With r²SCAN, we obtain for orthorhombic Ca$_{2}$Pd$_{2}$Bi [Fdd2, no. 43] a D$_{calc}$ of 6.97 g/cm^3, an energy above the lowest-energy combination of other phases of 108 meV/atom, an energy of cohesion of 3.66 eV/atom and a N(E$_{F}$) of 0.63 per eV per atom.
Calculations on the (1 0 1) facet of orthorhombic La$_{2}$Ir$_{3}$Ge$_{5}$ [Ibam, no. 72] with r²SCAN yield an E$_{vac}$ − E$_{F}$ of 3.98 eV.
With HSE06, we obtain for In2HfS3 [P21/m] a calculated lowest direct bandgap of 0.85 eV and a calculated E$_{g}$^SOC of 0.38 eV.
With r²SCAN, we obtain for BiTaO4 [P-1] a static dielectric constant κ of 57.9. When BiTaO4 (phase not stated) is measured, the static permittivity is 43.5 (ceramic, microwave frequency).
Calculations on tetragonal Sr$_{2}$AgScO$_{4}$ [P4/mmm, no. 123] with LDA yield a calculated VBM–CBM gap of 1.84 eV.
Calculations on tetragonal TaPt [P4/mmm, no. 123] with r²SCAN yield an E$_{f}$ of -0.69 eV/atom.
Calculations on monoclinic Mg$_{2}$GaSbN$_{4}$ [Pc, no. 7] with r2SCAN+rVV10 yield an E$_{f}$ of -0.63 eV/atom.
Calculations on KTaWO6 [Ima2] with HSE06 yield a calculated lowest direct bandgap of 4.98 eV.
With r2SCAN+rVV10, we obtain for the (010) surface of Ag2CdS2 [P21/c] a surface formation energy of 0.41 J/m2.
With r2SCAN+rVV10, we obtain for monoclinic YZr$_{4}$N$_{4}$ [C2/m, no. 12] a D$_{calc}$ of 6.77 g/cm^3, an energy above the lowest-energy combination of other phases of 38 meV/atom, an energy of cohesion of 7.08 eV/atom and a N(E$_{F}$) of 0.43 per eV per atom.
Calculations on a neutral vacancy on the lithium sublattice in cubic LiMgIrGa [F$\bar{4}$3m, no. 216] with r2SCAN with the RPA's correction yield a Li vacancy formation energy with RPA correction of 0.67 eV.
Calculations on cubic Pb$_{15}$ZnTe$_{16}$ [Im$\bar{3}$m, no. 229] with HSE06 yield a D$_{calc}$ of 7.95 g/cm^3 and an energy above the lowest-energy combination of other phases of 37 meV/atom.
With r²SCAN, we obtain for the (1 0 $\bar{1}$) facet of monoclinic Ca$_{5}$P$_{8}$ [C2/m, no. 12] a surface formation energy of 0.66 J/m2.
With HSE06, we obtain for tetragonal SrMn$_{2}$As$_{2}$ [I4/mmm, no. 139] a calculated lowest direct bandgap of 1.38 eV.
With r2SCAN+rVV10, we obtain for rhombohedral Mg$_{3}$MoO$_{6}$ [R$\bar{3}$, no. 148] a calculated VBM–CBM gap of 2.81 eV.
With HSE06 with spin-orbit coupling where it matters, over all directions, we obtain for orthorhombic strontium metaplumbate a m$_{e}$* of 0.45 m0.